Task: estimate the HSE06 result for Nb4CrMoB4 (P4/m).
Answer: c33 544.9 GPa, c44 229.0 GPa, Poisson's ratio νH in the Hill approximation 0.203, isotropic aggregate VP 8.399 km/s, isotropic aggregate VS 5.125 km/s and Debye temperature (elastic) 742.9 K

Q: What does r²SCAN give for Nb2Au4Cd3 (P-3m1) (on the lattice of Zr2Au4Cd3)?
A: The c33 is 111.8 GPa, the c44 is 24.29 GPa, the Poisson's ratio νH in the Hill approximation is 0.376, the isotropic aggregate VP is 3.238 km/s, the isotropic aggregate VS is 1.443 km/s and the Debye temperature (elastic) is 180.5 K.